With PBEsol on HSE06 geometries, we obtain for Mg on Si's site next to P on C's site in 4H-SiC (P63mc) (4H polytype, charge +2, spin 3/2, on the quasi-cubic site of C and the quasi-cubic site of Si, about C3v symmetry, nucleus: Si with 4 C at 1.85 to 1.93 Å, 1.89 Å from the atom with the most spin, mean of 3 alike) a net spin on the atom (in its Voronoi cell) of 0.017 electrons.
Calculations on the F-Sc pair (F(O)–Sc(Zr)) in monoclinic ZrO2 (charge +1, spin 1/2, on the O site with 3 Zr at a mean 2.09 Å, about C1 symmetry, nucleus: Sc with 6 O at 2.08 to 2.22 Å and 1 F at 2.19 Å, part of the defect, 2.16 Å from the atom with the most spin) with PBEsol on HSE06 geometries yield a net spin on the atom (in its Voronoi cell) of -0.005 electrons.